DFT results

Pd2Pt7CuSb2 (space group Cmmm); r2SCAN meta-GGA; Pd 4d PDOS per atom integrated over occupied states 9.3; mean energy of the filled palladium 4d states measured from the Fermi level -3.18 eV; Pt 5d PDOS per atom integrated over occupied states 9.0; mean energy of the filled platinum 5d states measured from the Fermi level -3.27 eV; Cu 3d PDOS per atom integrated over occupied states 9.7; mean energy of the filled copper 3d states measured from the Fermi level -2.19 eV
Hf2NiSi (space group P21/m); r2SCAN meta-GGA; unscreened free-electron (Drude) plasma energy 3.60 eV; minimum Drude plasma frequency over polarization directions 2.86 eV; position of the lowest plasmon resonance 18.06 eV; −ε′/ε″ (633 nm) 0.22; solar absorptance of an opaque sample 45 %; light transmittance τ<sub>v</sub> of a 10 nm layer 36 %
glaserite-type K<sub>3</sub>YV<sub>2</sub>O<sub>8</sub>; r2SCAN meta-GGA; K 3p PDOS per atom integrated over occupied states 6.0; potassium 3p band centre (filled states only, valence band top at zero) -11.41 eV; Y 4d PDOS per atom integrated over occupied states 1.2; yttrium 4d band centre (filled states only, valence band top at zero) -2.52 eV; V 3d PDOS per atom integrated over occupied states 3.0; vanadium 3d band centre (filled states only, valence band top at zero) -2.76 eV
TiPtAuZn (space group F-43m, No. 216); r2SCAN meta-GGA; nearest-neighbour Pt–Zn distance 2.72 Å; nearest-neighbour Ti–Au distance 2.72 Å; nearest-neighbour Ti–Pt distance 2.72 Å